Calculated properties

Calculations on a C atom (bonded to 3 H and N; one of 3 alike) of intact adsorbed NMe3 on fluorinated monoclinic HfO2(-111), with 18.3 F per nm² (coverage 0.76 per nm²) with r2SCAN ΔSCF on r2SCAN+rVV10 geometries (remark: not checked against measurements; the surface is metastable, as it has a lower form; a bond of the surface opens) yield a core-level C 1s binding-energy shift (relative to C bonded to 3 H and N in gaseous NMe3) of 0.78 eV, an initial-state part of the C 1s shift (relative to C bonded to 3 H and N in gaseous NMe3) of 1.94 eV and a final-state (screening) part of the C 1s shift (relative to C bonded to 3 H and N in gaseous NMe3) of -1.16 eV.
With PBEsol ΔSCF on r2SCAN+rVV10 geometries, we obtain for a C atom (in a molecule with no bond to the surface; bonded to O and 2 C; one of 2 alike) of intact adsorbed hexafluoroacetylacetone (enol) on amorphous SiO2 surface with Si-CH3 species at an areal density of 4.1 nm⁻² (adsorbate coverage of 0.69 per nm²) (remark: not checked against measurements; one small patch, and a learned potential made the glass; at best metastable, as a reacted form is lower) a core-level C 1s binding-energy shift (relative to C bonded to O and 2 C in gaseous Hhfac, a mean over 2 such atoms) of -1.38 eV.